Calculated properties

At the DFT-PBEsol level, C2N3Nb6O [Cm] (remark: without LO-TO splitting) shows a top zone-centre optical mode of 727 cm⁻¹.

According to DFT-PBEsol, Ti2TaAu [Ama2] (remark: without LO-TO splitting) has a top zone-centre optical mode of 341 cm⁻¹.